Computed values

Calculations on the initial uptake of MoOF4 after the inhibitor acetylacetone (enol) (100 Pa; a layer with a one-molecule gap in each cell wherever it stays) on bare Mo(110) vs. amorphous Si$_3$N$_4$ (4.3 nm⁻² NH$_2$, 4.3 nm⁻² NH) (precursor at 10 Pa) with transition-state theory on optB88-vdW//r2SCAN+rVV10 (no better than guessing on published processes) (remark: r2SCAN+rVV10 missed its lab check on sticking probabilities; first steps on ideal surfaces, not a film's selectivity; one patch of a glass that a learned potential made; the slab has a lower form; this approach missed its lab check on selectivity; uptake on Mo(110) may be too high) yield a log10 of the uptake rate on Mo(110) over that on Si3N4 (250 °C) of 9.7 and a log10 of the uptake rate on Mo(110) over that on Si3N4 (400 °C) of 8.5.